First-principles data

| crystal | space group | functional | result |
|---|---|---|---|
| Ca2TiO4 | No. 62 | DFT-r2SCAN | average electron effective mass 1.20 m0 |
| Sc4ZrPd | No. 123 | DFT-r2SCAN | Sc 3d electron count per atom (filled states) 1.8; band center ε_3d − EF of occupied Sc states -1.17 eV; Zr 4d electron count per atom (filled states) 3.3; band center ε_4d − EF of occupied Zr states -1.08 eV; Pd 4d electron count per atom (filled states) 9.3; band center ε_4d − EF of occupied Pd states -3.73 eV |
| HfNbSn | No. 139 | DFT-r2SCAN | average interband ε₂ between 800 and 2500 nm 35 |
| Mg2TeS | No. 160 | r²SCAN+rVV10 | mean Mg Bader volume 7.0 Å3; mean Te Bader volume 53.3 Å3; mean S Bader volume 43.0 Å3 |
| C11H17NO | No. 5 | r²SCAN+rVV10 shifted to the HSE06 gap | long-wavelength index of refraction 1.66; optical permittivity ε_opt 2.75; index of refraction n for 589 nm light 1.68; Δn(λ → ∞) 0.159; birefringence value (Δn) at λ = 589 nm 0.177; Abbe value 36 |
| C8H13ClN4O3 | No. 5 | r²SCAN+rVV10 | mean C Bader volume 7.4 Å3; mean H Bader volume 4.4 Å3; mean O Bader volume 17.3 Å3; mean N Bader volume 13.3 Å3; mean Cl Bader volume 32.8 Å3 |
| YNiSb | F-43m | r²SCAN + spin-orbit coupling | valence-band ΔSO 0.13 eV; VB spin splitting 0.00 meV; spin splitting ΔCB 3 meV; conduction band spin splitting parameter αc 0.15 eV Å |
| InTi2I6 | C2 | r²SCAN+U+rVV10 | Ti–I nearest-neighbor distance 2.83 Å; In–I nearest-neighbor distance 3.36 Å |
| TiTaW4 | No. 65 | DFT-r2SCAN | cell volume per atom 16.2 Å³/atom |
| BaPdAuBi2 | No. 11 | r²SCAN+rVV10 | Ba-5d N(EF) per eV per Ba atom 0.29; Pd-4d N(EF) per eV per Pd atom 0.27; Au-5d N(EF) per eV per Au atom 0.11; Bi-6s N(EF) per eV per Bi atom 0.032; Bi-6p N(EF) per eV per Bi atom 0.51 |
| Sr3EuHf4O12 | No. 6 | DFT-r2SCAN | μ0M 0.30 T |
| LaPd2Si2 | No. 139 | DFT-r2SCAN | mean La Bader volume 20.5 Å3; mean Pd Bader volume 19.1 Å3; mean Si Bader volume 16.3 Å3 |